Calculations on the Li2SnN2(10-11) surface (P-3m1, trigonal) (slab thickness = 5.0 Å) with GGA-PBEsol yield an electron affinity of 2.04 eV.
Calculations on the (001) surface of rock-salt PbTe (Fm-3m) (9.8 Å film) with GGA-PBEsol yield an electron affinity of 3.63 eV. Measurements on PbTe (Fm-3m) find an electron affinity of 4.7 eV.
With RPBE, we obtain for the YAlO3(11-20) surface (R-3c, rhombohedral) (slab thickness = 10.6 Å) an electron affinity of 2.13 eV.
With r²SCAN, we obtain for the LiGaO2(001) surface (I4_1/amd, tetragonal) (slab thickness = 4.3 Å) an electron affinity of 4.50 eV.